[HSE06] Ge3Sn6C (space group R3m), at 3 GPa: density of states N(E) averaged over approximately EF ± 0.2 eV = 0.104 states/eV per atom
[r2SCAN] ZrCr2Mn (space group F-43m), on the lattice of TiCr2Mn (remark: doubtful): density of states N(E) averaged over approximately EF ± 0.2 eV = 0.498 states/eV per atom, Fermi-surface average of vF = 4.495 10⁵ m/s, spin polarization near the Fermi level = -39.09 %, max. atomic spin moment ms = 1.974 μ_B
[optB86b-vdW] BaLaPd2P2 (space group P-3m1): density of states N(E) averaged over approximately EF ± 0.2 eV = 0.267 states/eV per atom
[AM05] Mo2IrZn (space group P4/mmm): density of states N(E) averaged over approximately EF ± 0.2 eV = 0.882 states/eV per atom, Fermi-surface average of vF = 3.742 10⁵ m/s
[LDA] HfMo (space group Cmme), on the lattice of TiMo: density of states N(E) averaged over approximately EF ± 0.2 eV = 1.005 states/eV per atom, Fermi-surface average of vF = 4.336 10⁵ m/s
[WC] HfTaNb2C4 (space group Cmmm): density of states N(E) averaged over approximately EF ± 0.2 eV = 0.339 states/eV per atom
[PBEsol] CdAu2Sn (space group Pm), on the lattice of MgAu2Sn: density of states N(E) averaged over approximately EF ± 0.2 eV = 0.305 states/eV per atom, Fermi-surface average of vF = 9.460 10⁵ m/s, unscreened plasma energy averaged over polarisation directions = 6.921 eV, orientationally averaged ρλ figure of merit = 11.33 10⁻¹⁶ Ω m²
[r2SCAN] SrPtSb2 (space group Cmmm): density of states N(E) averaged over approximately EF ± 0.2 eV = 0.163 states/eV per atom
[BEEF-vdW] Rh2PtNiAl4 (space group R-3m), +1.5% shear strain between [1-100] and [0001]: density of states N(E) averaged over approximately EF ± 0.2 eV = 0.580 states/eV per atom, strain energy per atom = 0.142 meV atom⁻¹, shear component of the stress tensor = 0.231 GPa
[LAK] Ga2Al2N3As (space group P3m1): density of states N(E) averaged over approximately EF ± 0.2 eV = 0.100 states/eV per atom
[r2SCAN+SOC] VSnO2 (space group R-3m): density of states N(E) averaged over approximately EF ± 0.2 eV = 0.345 states/eV per atom, max. atomic spin moment ms = 1.846 μ_B, maximum on-site orbital magnetic moment (absolute value) = 0.033 μ_B
[r2SCAN] SnCd4Se4Te (space group R3m), on the lattice of SnGe4Se4Te: density of states N(E) averaged over approximately EF ± 0.2 eV = 0.130 states/eV per atom